Computed values

TASK run on interstitial H near the interface of amorphous Al2O3 on amorphous Si3N4, 2.3 Å into the amorphous Si3N4 from interface 2, bonded to 1 N at charge +1, bonded to 1 Al + 1 Si at charge -1 (remark: one site in one model; its depth differs with its charge; the same calculation in HSE06 missed its lab check) finished: (+1/-1) charge transition level above the a-Si3N4 VBM = 1.36 eV
r2SCAN run on regular Si atom (as a self-trapping site) near the interface of SiO2 on Si3N4, 5.4 Å deep in the a-Si3N4 layer measured from interface 1, bonded to 4 N (remark: one site in one model; the glass itself may hold the carrier; the carrier is trapped on other atoms nearby; not converged with the cell's size; the same calculation in HSE06 missed its lab check) finished: (-1/-2) charge transition level above the a-Si3N4 VBM = 3.43 eV